- plumbojarosite (PbFe6(SO4)4(OH)12): r2SCAN+U+rVV10 volume 10.1 Å³/atom